Calculated properties

Crystal & Symmetry & System & Theory & Calculated band gap [eV] \\
\hline
KInW2O8 & P-3m1 & on the lattice of RbInW2O8 & HSE06 & 6.26 \\